VNbC (space group P2/m) / DFT-LDA / mean V-site bond distance (CN = 3) 2.022 Å
Ta4NbV3C4 (space group Pm) / r²SCAN / mean V-site bond distance (CN = 3) 2.065 Å